First-principles data

DFT (LDA) run on trigonal Ge3Si (P3m1, trigonal) finished: calculated gap between filled and empty levels = 0.147 eV
DFT-PBEsol run on rhombohedral ZnMgSe2 (R3m, rhombohedral), neutral vacant Zn site, periodic cell with 28 atoms finished: mean outward shift of the defect site's first shell of neighbours = -0.044 Å, largest shift of a host atom = 0.242 Å